According to r2SCAN meta-GGA, Pd$_{6}$SrSi$_{6}$ (Ibam) has a principal EFG component V$_{zz}$ at the Sr site of 3.38 ×10²¹ V/m², an EFG asymmetry parameter η at the Sr site of 0.71, a magnitude of the Sr quadrupole coupling constant of 24.9 MHz and a highest NQR transition frequency for Sr of 3.98 MHz.

According to r2SCAN meta-GGA, Ba$_{2}$PO$_{4}$I (P2$_{1}$/c) has a principal EFG component V$_{zz}$ at the P site of -1.13 ×10²¹ V/m², an EFG asymmetry parameter η at the P site of 0.27, a principal EFG component V$_{zz}$ at the I site of -3.01 ×10²¹ V/m², an EFG asymmetry parameter η at the I site of 0.80, a magnitude of the I quadrupole coupling constant of 50.1 MHz and a highest NQR transition frequency for I of 13.7 MHz.

According to r2SCAN meta-GGA, TiMnPt2Ga2 (P-3m1) has a principal EFG component V$_{zz}$ at the Ti site of -5.29 ×10²¹ V/m², an EFG asymmetry parameter η at the Ti site of 0.00, a magnitude of the Ti quadrupole coupling constant of 31.6 MHz, a highest NQR transition frequency for Ti of 6.78 MHz, a principal EFG component V$_{zz}$ at the Mn site of -2.69 ×10²¹ V/m² and an EFG asymmetry parameter η at the Mn site of 0.00.

According to r2SCAN meta-GGA, In$_{7}$Pt$_{2}$Y (I4/mmm) has a principal EFG component V$_{zz}$ at the Y site of 0.16 ×10²¹ V/m² and an EFG asymmetry parameter η at the Y site of 0.00.